1. Pd12AuSn3 (P4/mmm): hybrid DFT (HSE06) density of states within about 0.4 eV of the Fermi level 0.381 states/eV per atom
2. MgScInAl (Pmmm): PET-OMAD-S (machine-learned potential) bulk modulus 62 GPa
3. CoNi2 (C2/m), -1% uniaxial strain along [010]: vdW-DF2 calculated band gap 0.00 eV
4. TiFeRhGe (F-43m), on the lattice of MnFeRhGe: MACE-MPA-0 (machine-learned potential) longitudinal speed of sound in a polycrystal 6.255 km/s, transverse speed of sound in a polycrystal 2.795 km/s, elastic Debye temperature 398.7 K